First-principles data

Crystal & Symmetry & Case & Functional & Remark & Result \\
\hline
non-crystalline In–Ga–Zn oxide with [In]:[Ga]:[Zn] = 2:3:1 & - & 102 O atoms, defect-free, quenched sample 1 & r2SCAN & such values missed their lab check; a learned potential made the glass & mean size of the quadrupole coupling C_Q of ¹⁷O (over all) 4.24 MHz; mean size of the quadrupole coupling C_Q of ¹⁷O (over the 66 bonded to 3 metals) 4.95 MHz; mean size of the quadrupole coupling C_Q of ¹⁷O (over the 35 bonded to 4 metals) 2.88 MHz \\
N(CH$_3$)$_2$ transfer from adsorbed Al(N(CH$_3$)$_2$)(Cp) to the Al/Ni-terminated NiAl(110) surface leaving adsorbed Al(Cp) & - & - & harmonic transition-state theory on RPBE//rev-vdW-DF2 & - & log10 of the forward rate constant in s⁻¹ (200 °C) 6.9; log10 of the forward rate constant in s⁻¹ (300 °C) 8.0; log10 of the forward rate constant in s⁻¹ (400 °C) 8.7; log10 of the backward rate constant in s⁻¹ (300 °C, per site at unit coverages) 9.1 \\
NiF⁺ + O dissociation pathway of isolated NiOF⁺ & - & - & ωB97M-V//ωB97X-D3(BJ) & not checked against measurements; unsure, as CCSD(T) disagrees; the double hybrid and the other functionals disagree; a ground state's spin is unsure & dissociation energy at 0 K 1.43 eV \\
gaseous MoO2I2 & - & name: diiododioxomolybdenum & binary-encounter-Bethe (BEB) theory on Hartree-Fock orbitals with an ωB97M-V threshold & not checked against measurements; Hartree-Fock's electronic state may differ from DFT's & peak total electron-impact ionization cross section 15.1 Å²; electron energy at the peak of the ionization cross section 69 eV \\
interstitial H near the interface of Al2O3 on As-terminated In0.5Ga0.5As(001) & - & 1.6 Å into the In0.5Ga0.5As from interface 2, the lower As-terminated (001) face of In0.5Ga0.5As against Al2O3, bonded to 1 As at charge +1, bonded to 1 As at charge -1 & HSE06 & one site in one model; a metastable level; not converged with the cell's size; this method missed its lab check; includes rebonding & vertical level above valence band of In0.5Ga0.5As (charge -1 to 0) 0.15 eV; relaxation energy after the vertical transition (charge -1 to 0) 0.38 eV; mass-weighted displacement ΔQ between the charge states (0/-1) 6.2 amu^½ Å \\
amorphous Si$_3$N$_4$ with 4.3 NH$_2$ and 4.3 NH per 100 Å² of surface & - & reaction N-H* + HfCp2Cl2 → N-Hf(C5H5)2Cl* + HCl (HfCp2Cl2 = dichlorobis(cyclopentadienyl)hafnium), 1.16 nm² cell & r2SCAN+rVV10 & its edge-sharing tetrahedra may be unusually reactive; one patch of a glass that a learned potential made; the slab has a lower form & length of the new Hf-N bond in the product 2.05 Å \\
the gas-phase ligand exchange TiI4 + TiCl4 → TiClI3 + TiCl3I & - & - & transition-state theory with Eckart tunneling on ωB97M-V//ωB97X-D3(BJ) & not checked against measurements & log10 of the reaction probability per collision (100 °C, high-pressure limit) -7.8; log10 of the reaction probability per collision (200 °C, high-pressure limit) -7.4; log10 of the reaction probability per collision (300 °C, high-pressure limit) -7.0; log10 of the reaction probability per collision (400 °C, high-pressure limit) -6.8 \\
boron replacing one silicon atom 4.6 Å beneath the C54-phase TiSi$_2$(131) surface terminated by silicon and titanium & - & axes a < b < c & r2SCAN+rVV10 on rescaled rev-vdW-DF2 geometries & the same calculation in rev-vdW-DF2 missed its lab check on pure metals & substitution energy (B taken from gaseous BH3 minus 3/2 H2, Si returned to solid Si) 0.72 eV \\
gaseous WOF & - & name: fluorooxotungsten & r2SCAN-D4//ωB97X-D3(BJ) & not checked against measurements; a ground state's spin is unsure & adiabatic electron affinity 1.44 eV; anion vertical detachment energy 1.58 eV \\
amorphous InGaZnO$_4$ with a low mass density of 4.75 g cm⁻³ & - & O atom (neighbours Zn at 1.92 Å (which has 4 O), In at 2.09 Å (4 O), In at 2.45 Å (6 O), In at 2.48 Å (5 O); 2.73 Å from the defect) at an O vacancy (charge +2; the missing O was bonded to 2 In and 1 Zn; nearest metals In at 2.2 Å, Zn at 2.3 Å, In at 2.4 Å, Ga at 3.2 Å and In at 3.5 Å) & r2SCAN with half a core hole & such values missed their lab check; a learned potential made the glass; includes a lasting rearrangement of the glass & shift of the onset of the O K-edge absorption (relative to the same atom without the defect) -1.02 eV; shift of the centroid of the O K-edge absorption (relative to the same atom without the defect) -0.08 eV \\
monoclinic hafnium(IV) oxide & - & F-for-O substitution ($\mathrm{F_{O}}$), charge +1, on the O site with 3 Hf at 2.04 to 2.14 Å, atom: O with 4 Hf at 2.10 to 2.29 Å, 4.2 Å from the defect & r2SCAN ΔSCF & such values missed their lab check & core-level O 1s binding-energy shift (relative to the same site in the perfect crystal) 0.45 eV; core-level O 1s binding-energy shift (relative to the mean over O's sites in the perfect crystal) 0.70 eV; initial-state part of the O 1s shift (relative to the same site in the perfect crystal) 0.42 eV; final-state (screening) part of the O 1s shift (relative to the same site in the perfect crystal) 0.03 eV \\
the hcp Ru(0001) / 4 atomic planes of bcc Mo(110) / hcp Ru(0001) junction & - & listed from the bottom up, matched at 15:14:15 surface cells, strained by up to 1.8%, each crystal's close-packed rows turned from the last one's by 11° then 11° & r2SCAN + Landauer transport & this method missed its lab check on sharp joins of pure metals; an idealized interface & specific resistance 1.39 fΩ m²; mean electron reflection probability 69.9 %; Landauer conductance per area 0.5026 ×10¹⁵ S/m² \\
hexagonal La2O3 & P-3m1 & vacancy of O, charge -1, spin 1/2, on the O site with 6 La at a mean 2.73 Å, about C3v symmetry, nucleus: O with 4 La at 2.35 to 2.45 Å, 4.63 Å from the atom with the most spin, mean of 3 alike & r2SCAN on HSE06 geometries & this charge is never the stable one; the defect's images may have set the spin's place & quadrupole coupling eQVzz/h of ¹⁷O -0.44 MHz; net spin on the atom (in its Voronoi cell) 0.003 electrons \\
reaction Al(C2H5)2(EtCp)* → Al(C2H5)(EtCp)* + C2H5* on Al/Co-terminated CoAl(110) & - & - & harmonic transition-state theory on optB88-vdW//rev-vdW-DF2 & the same calculation in rev-vdW-DF2 missed its lab check on barriers; the program warned about an electronic state & log10 of the backward rate constant in s⁻¹ (300 °C, per site at unit coverages) 8.5 \\
cleavage of the Ge–O bond by H$_3$PO$_4$ in water for the GeF$_3$-OGe(OH)$_3$ cluster model of GeO$_2$ & - & 3 further explicit waters, etchant at 1 mol/L, associative path & PBE0-D3(BJ)/SMD//B3LYP-D4 & this method missed its lab check & Gibbs energy of the reactant complex relative to the separated reactants (25 °C) 11.9 kJ/mol; Gibbs energy of the first intermediate relative to the separated reactants (adduct, 25 °C) -33.8 kJ/mol; Gibbs energy of the second transition state relative to the separated reactants (Ge-O forms, 25 °C) -9.1 kJ/mol; Gibbs energy of the second intermediate relative to the separated reactants (adduct, 25 °C) -51.3 kJ/mol; Gibbs energy of the third transition state relative to the separated reactants (2 H transfers, 25 °C) -13.6 kJ/mol; Gibbs energy of the third intermediate relative to the separated reactants (adduct, 25 °C) -38.0 kJ/mol \\
F-Si(100) surface (2×1, 1 F on each dimer atom) & - & etch step (*Si)2(*SiF)SiF + HF(g) → (*Si)2SiF2 + *SiHF (HF breaking the Si-Si dimer bond; biaxially strained by +2%), 1.23 nm² cell & transition-state theory on HSE06-D3(BJ)//r2SCAN+rVV10 with a ωB97M-V cluster correction & r2SCAN+rVV10 missed its lab check on barriers & log10 of the rate of crossing the barrier in s⁻¹ (from the gas at 1 Torr, per free site, 25 °C) -17.6; log10 of the rate of crossing the barrier in s⁻¹ (from the gas at 1 Torr, per free site, 250 °C) -8.7; log10 of the rate of crossing the barrier in s⁻¹ (from the gas at 1 Torr, per free site, 600 °C) -3.8; log10 of the rate constant of crossing the barrier in s⁻¹ (from the adsorbed state, 25 °C) -12.0; log10 of the rate constant of crossing the barrier in s⁻¹ (from the adsorbed state, 250 °C) -1.5 \\